Calculated properties

Bi3SbTe6 [#6], two-dimensional crystal, 1L
functional: HSE06@PBE
computed band-gap energy: 1.36 eV

MoPBr, two-dimensional crystal
functional: PW91
remark: doubtful
electron affinity (EA): 3.31 eV

GaInSeTe, two-dimensional crystal
functional: AM05
remark: doubtful
electron affinity (EA): 4.32 eV

SrAgCoAs2 [P4/nmm], (100) surface, 4.4 Å film
functional: DFT (PBE)
work function φ: 3.21 eV

In2Al3GaN6 [P1]
functional: DFT (PBEsol)
low-frequency dielectric constant: 10.6

Mg2SiGeO6 [#8]
functional: MACE-MPA-0 (machine-learned potential)
isotropic aggregate VS: 3.124 km s⁻¹
Debye temperature derived from elastic moduli: 487.4 K

SnSiO4 (001) [#113], 11.9 Å slab
functional: HSE03
IP: 6.24 eV

α-germanium (001), H-terminated 4.3 Å slab
functional: DFT (LDA)
IP: 5.47 eV

CuAl2-type iron hemiboride (101), 4.8 Å slab
functional: DFT (PBEsol)
⟨dNN⟩: 2.042 angstrom
film thickness t from the outermost nuclear positions: 3.577 angstrom
shortest interatomic distance: 1.981 angstrom

InCsTe3 (010) [#14], 6.6 Å slab
functional: DFT (LDA)
IP: 4.60 eV

AlNaSi [#67], neutral native Na interstitial (Na_{i}), 24-atom simulation cell, -1% equibiaxial strain parallel to (110)
functional: DFT (PBE)
N(E) within ~0.4 eV of EF: 0.161 states/eV per atom

PtTiSe3Te, substitutional I on the Te site (I_{Te}) in a sheet, substitution level 1/6
functional: DFT (PBEsol)
remark: doubtful
work function φ: 4.76 eV